Simulation summary

Within r2SCAN+U, orthorhombic CrMn2SrF8 in Cmmm is found to have an a-axis electron effective mass of 0.62 m₀, an electron effective mass along the b axis of 0.64 m₀ and an effective mass of electrons along the crystallographic c axis of 0.65 m₀.
Within r2SCAN+rVV10, monoclinic C14H12CdN4O5S2 in C2/c is found to have an effective mass of electrons along the ab-plane normal of 9.9 m₀, an electron effective mass along the b axis of 19 m₀ and an a-axis electron effective mass of 24 m₀.
Within r2SCAN, Eu(NH3)(BH4)2 in Pnma is found to have an a-axis electron effective mass of 1.2 m₀, an effective mass of electrons along the crystallographic c axis of 1.8 m₀ and an electron effective mass along the b axis of 2.1 m₀.
Ba4US6 in R-3c was studied in r2SCAN+rVV10, where its in-plane (ab) electron effective mass equals 3.6 m₀ and its effective mass of electrons along the crystallographic c axis equals 4.7 m₀.
tetragonal CoSr2H5 in I4mm was studied in r2SCAN, where its in-plane (ab) electron effective mass equals 1.5 m₀ and its effective mass of electrons along the crystallographic c axis equals 1.9 m₀.
Within r2SCAN+U, orthorhombic MgNiMnO9P2 in Pnma is found to have an electron effective mass along the b axis of 0.34 m₀, an a-axis electron effective mass of 3.6 m₀ and an effective mass of electrons along the crystallographic c axis of 7.8 m₀.
Within r2SCAN+rVV10, YInTeS in R3m is found to have an in-plane (ab) electron effective mass of 1.2 m₀ and an effective mass of electrons along the crystallographic c axis of 0.98 m₀.
monoclinic K2OHBr in P21/m was studied in r2SCAN, where its conduction-band effective mass 2° off the bc-plane normal equals 0.43 m₀ and its electron mass transverse to that direction equals 0.44 m₀.
Within r2SCAN, SrTi2O5 in Cmcm is found to have an a-axis electron effective mass of 1.1 m₀, an effective mass of electrons along the crystallographic c axis of 2.4 m₀ and an electron effective mass along the b axis of 26 m₀.
Within r2SCAN, trigonal CuMgLaP2 in P3m1 is found to have an in-plane (ab) electron effective mass of 0.57 m₀ and an effective mass of electrons along the crystallographic c axis of 0.66 m₀.
BIBO (BiB3O6) was studied in r2SCAN, where its effective mass of electrons along the ab-plane normal equals 0.61 m₀, its a-axis electron effective mass equals 1.1 m₀ and its electron effective mass along the b axis equals 1.2 m₀.
monoclinic C6H18N2O6P2 in P21/c was studied in r2SCAN+rVV10, where its conduction-band effective mass at 5° from the a axis equals 0.91 m₀, its electron effective mass along the b axis equals 1.1 m₀ and its effective mass of electrons at an angle of 5° to the normal of the ab plane equals 1.2 m₀.
trigonal Sr6N3H2I in P-3m1 was studied in r2SCAN, where its in-plane (ab) electron effective mass equals 0.81 m₀ and its effective mass of electrons along the crystallographic c axis equals 1.6 m₀.
Within r2SCAN+rVV10, triclinic C20H13Br2P in P-1 is found to have an effective electron mass along a direction 14° from [010] of 2.2 m₀, a conduction-band effective mass at 22° from the a axis of 3.7 m₀ and an effective mass of electrons at an angle of 18° to the normal of the ab plane of 9.0 m₀.
Within r2SCAN, monoclinic Al10Ba3GeO20 in C2/m is found to have an electron effective mass along the b axis of 0.41 m₀, an effective mass m_n* for electrons 24° away from the c axis of 0.43 m₀ and an electron effective mass along a direction 24° from [101] of 0.46 m₀.
Within r2SCAN, trigonal InFeKH6 in P312 is found to have an in-plane (ab) electron effective mass of 1.3 m₀ and an effective mass of electrons along the crystallographic c axis of 1.1 m₀.
Within r2SCAN+U, rhombohedral FeSn3P6O24 in R3 is found to have an in-plane (ab) electron effective mass of 6.5 m₀ and an effective mass of electrons along the crystallographic c axis of 4.6 m₀.
Within r2SCAN, K2Ru(SO4)2·6H2O in P21/c is found to have an electron effective mass along the b axis of 1.4 m₀, an effective mass m_n* for electrons 3° away from the c axis of 1.4 m₀ and a conduction-band effective mass 3° off the bc-plane normal of 1.7 m₀.
Within r2SCAN, rhombohedral PbRb2Te3O12 in R-3m is found to have an in-plane (ab) electron effective mass of 0.36 m₀ and an effective mass of electrons along the crystallographic c axis of 0.35 m₀.
Na2TlAlF6 in R3 was studied in r2SCAN, where its in-plane (ab) electron effective mass equals 1.0 m₀ and its effective mass of electrons along the crystallographic c axis equals 0.78 m₀.
Within r2SCAN+U, FePO4 in I-4 is found to have an in-plane (ab) electron effective mass of 11 m₀.
monoclinic Ag3RbS2 in C2/m was studied in r2SCAN, where its effective mass m_n* for electrons 16° away from the c axis equals 0.25 m₀, its electron effective mass along the b axis equals 0.26 m₀ and its conduction-band effective mass 16° off the bc-plane normal equals 0.30 m₀.
Within r2SCAN+rVV10, monoclinic RhAsS4 in C2/m is found to have an electron effective mass along the b axis of 0.29 m₀, an effective mass of electrons at an angle of 11° to the normal of the ab plane of 0.58 m₀ and a conduction-band effective mass at 11° from the a axis of 2.5 m₀.
orthorhombic Co3Ba2N2 in Cmce was studied in r2SCAN, where its effective mass of electrons along the crystallographic c axis equals 0.46 m₀, its a-axis electron effective mass equals 1.1 m₀ and its electron effective mass along the b axis equals 4.0 m₀.